Formula  Space group  Method  Remark  Formation energy [eV per atom]
MnPtCu2  #139  vdW-DF-cx  doubtful: it includes the strain energy of another functional's geometry  -0.1